Computed values

subsurface interstitial H under the Al/Rh-terminated RhAl(110) surface, the most weakly bound atom of an adsorbed layer of 10.6 H atoms/nm² (8 per cell), with the others left on the surface, most stable site up to 2.15 Å deep
functional: RPBE on rescaled rev-vdW-DF2 geometries
remark: the same calculation in rev-vdW-DF2 missed its lab check on pure metals
ΔE relative to on-surface H: 1.09 eV

H absorbed interstitially just under the (111) surface of Ir, most favorable subsurface site in the top 2.15 Å for the most weakly adsorbed atom at a coverage of 10.3 H atoms per nm² (6 per supercell), the rest left on the surface
functional: r²SCAN+rVV10 on rescaled rev-vdW-DF2 geometries
remark: the same calculation in rev-vdW-DF2 missed its lab check on pure metals; metastable, as a structure with another adatom moved lies lower
ΔE relative to on-surface H: 1.48 eV

H absorbed interstitially just under the (111) surface of Cu, weakest-bound H at 15.8 atoms/nm² (8/cell), most stable site at 2.15–4.3 Å depth, others still adsorbed
functional: BEEF-vdW on rescaled rev-vdW-DF2 geometries
remark: the same calculation in rev-vdW-DF2 missed its lab check on pure metals
ΔE relative to on-surface H: 0.36 eV

Si-terminated PtSi(011) with subsurface interstitial H, axes b < a < c, 1.3 H atoms/nm², most stable site 2.37 to 4.73 Å deep
functional: BEEF-vdW on rescaled rev-vdW-DF2 geometries
remark: the same calculation in rev-vdW-DF2 missed its lab check on pure metals; reference state: run without spin, though it may be magnetic
ΔE relative to on-surface H: 2.15 eV